{"formula": "YbIr3B2", "sg": "P6/mmm, no. 191", "xc": "r2SCAN", "average volume of ytterbium atoms by Bader partitioning [Å³]": 14.1, "average volume of iridium atoms by Bader partitioning [Å³]": 17.4, "average volume of boron atoms by Bader partitioning [Å³]": 6.6}
{"formula": "LaAgTiO4", "sg": "P4/nmm, no. 129", "xc": "r2SCAN", "average volume of silver atoms by Bader partitioning [Å³]": 18.6, "average volume of lanthanum atoms by Bader partitioning [Å³]": 17.3, "average volume of titanium atoms by Bader partitioning [Å³]": 7.1, "average volume of oxygen atoms by Bader partitioning [Å³]": 12.6}